First-principles data

intergranular aluminum vacancy transport in CsCl-type NiAl along the Σ3 (111)[1-10] symmetrical tilt boundary was studied in PBEsol (remark: not checked against measurements), where its segregation energy referenced to the identical defect in bulk NiAl (negative values favor segregation) equals -0.19 eV.

the reaction TaI5* + Al* → TaI4* + AlI* on Al-terminated Al3Ta(110) was studied in rev-vdW-DF2 (remark: this method missed its lab check; close to its periodic image, so may depend on the cell's size), where its Ea relative to separately adsorbed reactants equals 0.00 eV.

Within r2SCAN, rock salt GaN with Ca on 25% of the cation sites and Zr on 25% of the cation sites (stress-free, one quasi-random Ga24Ca12Zr12N48 cell) (remark: the same calculation in HSE06 missed its lab check) is found to have a calculated electronic band gap (counting any defect levels) of 2.00 eV.

Within ωB97M-V//ωB97X-D3(BJ), the reactant complex of the gas-phase oxidative addition Mo(CH2CHCH2)Cp(CO) + SiH2Cl2 → MoH(CH2CHCH2)(SiHCl2)Cp(CO) (singlet) (remark: not checked against measurements) is found to have an enthalpy relative to the separated reactants at 298 K of -61.4 kJ mol⁻¹.

AlH(CH3)F(ads) → AlH(CH3)(ads) + F(ads) on RhAl(110) with mixed Al/Rh termination was studied in harmonic transition-state theory on r2SCAN+rVV10//rev-vdW-DF2 (remark: the same calculation in rev-vdW-DF2 missed its lab check on barriers; the saddle has no imaginary mode on a rigid slab), where its log10(kf/s⁻¹) at 200 °C equals 2.6, its log10(kf/s⁻¹) at 300 °C equals 4.5, its log10(kf/s⁻¹) at 400 °C equals 5.8 and its log₁₀ of the surface reaction probability per collision from the gas phase at 300 °C equals 0.0.

An O atom (bonded to 3 Ga at 1.83 to 1.95 Å) in a-Ga2O3 (undefected host, quenched structure no. 4) was studied in r2SCAN (remark: such values missed their lab check; a learned potential made the glass), where its ¹⁷O QCC (C_Q) equals 6.87 MHz and its ηQ equals 0.31.

Within optB88-vdW//rev-vdW-DF2, MoO(C2H5)Cl2(a) → MoO(C2H4)Cl2(a) + H(a) on the Mo(110) facet (remark: the same calculation in rev-vdW-DF2 missed its lab check) is found to have an activation energy from the adsorbed reactant of 0.61 eV.

Within PBEsol, interfacial Zn in the coincidence cell of Cu(111) on Ta-terminated trigonal Ta2N(0001) (0.72 nm² of interface per solute atom, surface cell ratio 13:9, relative rotation 13.9°, residual Ta2N strain -1.2% / -1.2%) (remark: the same calculation in r2SCAN missed its lab check; an idealized interface, with no sites tried inside the Ta2N; the conductor would break within itself first) is found to have a Rice-Wang ΔW_sep per solute, solute retained on the cleaved Ta2N surface (< 0 embrittling) of 0.02 eV.

a pair of neutral N and Ge atoms in vacuum (state: lowest found, energy reference: free atoms) was studied in scalar-relativistic r2SCAN (remark: not checked against measurements), where its interaction energy at a separation of 0.4 Å equals 888.1 eV, its interaction energy at a separation of 0.45 Å equals 626.4 eV, its interaction energy at a separation of 0.5 Å equals 451.8 eV, its interaction energy at a separation of 0.6 Å equals 250.5 eV, its interaction energy at a separation of 0.7 Å equals 148.1 eV and its interaction energy at a separation of 0.8 Å equals 90.16 eV.

Within optB88-vdW//r2SCAN+rVV10, the reaction Ru(dmbd)(CO)3 → Ru(dmbd)(CO)3* (between the inhibitors; Ru(dmbd)(CO)3 = tricarbonyl(2,3-dimethylbutadiene)ruthenium) at a full inhibitor layer of (dimethylamino)trimethylsilane (bound by SiMe3(NMe2) → SiC5H14N* + ½ H2; 1.9 per nm²) on clean ruthenium (0001) surface (cell footprint 1.57 nm²) (remark: not checked against measurements; the inhibitors move aside, over an unknown barrier; the top may be a constrained point on the way into the layer) is found to have an apparent barrier (transition state vs. separated reactants) of 0.41 eV and an activation energy Ea referenced to the adsorbed state of 1.07 eV.

the reaction Ir(EtCp)(cod)* → Ir(cyclo[CCH2CH2CHCHCH2CH2CH])(EtCp)* + H* on Ir(111) precovered with 3.7 NH per nm² (1.61 nm² cell, cod: 1,5-cyclooctadiene) was studied in r2SCAN+rVV10//rev-vdW-DF2 (remark: the same calculation in rev-vdW-DF2 missed its lab check on clean surfaces' barriers; the search may have missed a lower arrangement of the layer; it binds differently on the clean surface), where its change in transition-state energy from the clean surface, with both energies relative to the gas equals 0.38 eV.

An O atom (neighbours Ga at 1.81 Å (which has 3 O), In at 2.11 Å (5 O), In at 2.15 Å (6 O); 2.98 Å from the defect) at an O vacancy (charge +1; the missing O was bonded to 2 In and 2 Ga; nearest metals Ga at 1.8 Å, Ga at 2.2 Å, In at 2.5 Å, In at 2.6 Å and In at 3.6 Å) in amorphous In-Ga oxide (In:Ga = 3:1) was studied in LAK on r2SCAN geometries (remark: not checked against measurements; a learned potential made the glass; it may ionize in a larger cell; this form is never the stable one in HSE06), where its ¹⁷O Fermi contact term equals -64.5 MHz, its ¹⁷O hyperfine principal value (smallest in magnitude) equals -55.4 MHz, its principal ¹⁷O hyperfine coupling constant of intermediate magnitude equals -55.6 MHz and its oxygen-17 principal hyperfine parameter A of largest magnitude equals -82.6 MHz.